DFT results

Compound, Symmetry, Theory, Remark, Result
NdNiSi3, I4mm, GGA-PBEsol, -, ρ_calc 6.031 g/cm^3; nearest-neighbor distance averaged over all atoms 2.415 Å; cell parameter a 4.101 Å; lattice parameter c 9.406 Å; average distance from the Ni site to its 5 nearest neighbors 2.271 Å
Tl2NbIO6, R3m, r²SCAN, -, ρ_calc 7.529 g/cm^3; nearest-neighbor distance averaged over all atoms 2.039 Å; cell parameter a 6.005 Å; lattice parameter c 15.35 Å; average distance between I and its 3 nearest neighbours 1.853 Å; average distance between Nb and its 3 nearest neighbours 1.816 Å
tetragonal InCd2NaSe4, I-42m, r²SCAN, -, ρ_calc 4.751 g/cm^3; nearest-neighbor distance averaged over all atoms 2.640 Å; cell parameter a 6.332 Å; lattice parameter c 11.83 Å; average distance between Se and its 4 nearest neighbours 2.685 Å
hexagonal In3Ti4, P6/mmm, r²SCAN, -, ρ_calc 6.690 g/cm^3; nearest-neighbor distance averaged over all atoms 2.683 Å; cell parameter a 5.520 Å; lattice parameter c 5.041 Å; average distance from the In site to its 12 nearest neighbors 2.943 Å
WCrN, P4/nmm, r²SCAN, -, ρ_calc 13.04 g/cm^3; nearest-neighbor distance averaged over all atoms 2.068 Å; cell parameter a 2.951 Å; lattice parameter c 7.306 Å; average distance from the W site to its 5 nearest neighbors 2.156 Å
orthorhombic Ca4Cu4As2BiSb, Imm2, r²SCAN, -, ρ_calc 5.626 g/cm^3; nearest-neighbor distance averaged over all atoms 2.714 Å; cell parameter a 4.338 Å; lattice parameter b 16.21 Å; lattice parameter c 7.515 Å; average distance between Sb and its 3 nearest neighbours 2.468 Å
AgTlS, Pnma, r²SCAN, -, ρ_calc 7.842 g/cm^3; nearest-neighbor distance averaged over all atoms 2.722 Å; cell parameter a 9.223 Å; lattice parameter b 4.395 Å; lattice parameter c 7.194 Å; average distance from the S site to its 4 nearest neighbors 2.670 Å
trigonal Rh9WCr2, P-3m1, r²SCAN, -, ρ_calc 12.22 g/cm^3; nearest-neighbor distance averaged over all atoms 2.675 Å; cell parameter a 5.380 Å; lattice parameter c 6.583 Å; average distance from the W site to its 12 nearest neighbors 2.686 Å
orthorhombic ordered Ta0.5Nb1.5Ru3, Amm2, r²SCAN, -, ρ_calc 11.33 g/cm^3; nearest-neighbor distance averaged over all atoms 2.619 Å; cell parameter a 4.490 Å; lattice parameter b 4.490 Å; lattice parameter c 15.50 Å; average distance between Ta and its 8 nearest neighbours 2.685 Å
BeCd2Hg2Te5, P1, r²SCAN, -, ρ_calc 6.549 g/cm^3; nearest-neighbor distance averaged over all atoms 2.648 Å; cell parameter a 6.391 Å; lattice parameter b 7.788 Å; lattice parameter c 7.794 Å; average distance between Cd and its 4 nearest neighbours 2.835 Å
cubic ZnRuBa2O6, Fm-3m, r²SCAN, not the ground state, ρ_calc 6.794 g/cm^3; nearest-neighbor distance averaged over all atoms 2.131 Å; cell parameter a 8.068 Å; average distance from the Ba site to its 12 nearest neighbors 2.854 Å
monoclinic Cu2Te2S, C2/m, r²SCAN, -, ρ_calc 6.074 g/cm^3; nearest-neighbor distance averaged over all atoms 2.394 Å; cell parameter a 16.71 Å; lattice parameter b 3.971 Å; lattice parameter c 6.839 Å; conventional-cell β 93.05 deg
cubic ZnSnF6 (zinc hexafluorostannate), Fm-3m, r²SCAN, -, ρ_calc 3.938 g/cm^3; nearest-neighbor distance averaged over all atoms 1.973 Å; cell parameter a 7.952 Å; average distance from the Zn site to its 6 nearest neighbors 2.008 Å
LiNCO, Cmcm, r²SCAN, -, ρ_calc 1.883 g/cm^3; nearest-neighbor distance averaged over all atoms 1.460 Å; cell parameter a 3.157 Å; lattice parameter b 10.11 Å; lattice parameter c 5.412 Å; average distance from the Li site to its 6 nearest neighbors 2.240 Å
tetragonal ZnCs2F4, I4/mmm, r²SCAN, -, ρ_calc 5.114 g/cm^3; nearest-neighbor distance averaged over all atoms 2.316 Å; cell parameter a 4.267 Å; lattice parameter c 14.52 Å; average distance from the Cs site to its 9 nearest neighbors 3.035 Å
monoclinic MoW2Nb3, P2/m, r²SCAN, -, ρ_calc 12.25 g/cm^3; nearest-neighbor distance averaged over all atoms 2.721 Å; cell parameter a 2.798 Å; lattice parameter b 4.555 Å; lattice parameter c 7.894 Å; conventional-cell β 90.20 deg